{"formula": "freestanding (001)-oriented monoclinic ZrO₂ (P21/c) thin film with a thickness of 6 cation layers", "case": "2×1, bare, 1 Ge for Zr per cell (54 Å²), dopants in the topmost cation layer", "xc": "r2SCAN on r2SCAN+rVV10 geometries", "remark": "not checked against measurements", "solution energy (taking up rutile GeO2 and giving off monoclinic ZrO2) [eV per Ge]": -0.538, "change on doping in the vacuum-level step (face near the dopants minus far face) [eV]": -0.22}
{"formula": "a free-standing (010) film of 6 cation layers cut from polar orthorhombic (Pca21) Hf0.5Zr0.5O2", "case": "polar axis c, Hf and Zr in alternate planes, 2×1 cell, bare, doped with 1 Ge for Hf per 53 Å² cell, dopants in the middle layers", "xc": "r2SCAN on r2SCAN+rVV10 geometries", "remark": "not checked against measurements", "solution energy (taking up rutile GeO2 and giving off monoclinic HfO2) [eV per Ge]": 0.284, "magnitude of the change on doping in the vacuum-level step [eV]": 0.24}